compound & space group & case & functional & remark & result \\
\hline
monoclinic HfO2 & P21/c & Nb on Hf's site, charge +1 & PBEsol & - & distance from Nb to O (the 5th nearest O) 2.09 Å; stretching force constant between Nb and O (the 5th nearest O) 3.7 eV/Å²; distance from Nb to O (the 6th nearest O) 2.17 Å; stretching force constant between Nb and O (the 6th nearest O) 1.7 eV/Å²; distance from Nb to O (the 7th nearest O) 2.22 Å; stretching force constant between Nb and O (the 7th nearest O) -1.3 eV/Å² \\
indium gallium zinc oxide & R3m, rhombohedral & Nb-on-In substitution (NbIn), ordered model, charge +2 & PBEsol & its small supercell probably lowers the symmetry & distance from Nb to O (the 3 nearest O) 1.97 Å; stretching force constant between Nb and O (the 3 nearest O) 8.4 eV/Å²; distance from Nb to O (the 4th to 5th nearest O) 2.07 Å; stretching force constant between Nb and O (the 4th to 5th nearest O) 2.7 eV/Å²; distance from Nb to O (the 6th nearest O) 2.09 Å; stretching force constant between Nb and O (the 6th nearest O) 1.9 eV/Å² \\
α-Al2O3 & R-3c & Nb on Al's site, charge +2 & HSE06 & - & distance from Nb to O (the 3 nearest O) 1.88 Å; stretching force constant between Nb and O (the 3 nearest O) 18.5 eV/Å²; distance from Nb to O (the 4th to 6th nearest O) 2.04 Å; stretching force constant between Nb and O (the 4th to 6th nearest O) 5.8 eV/Å² \\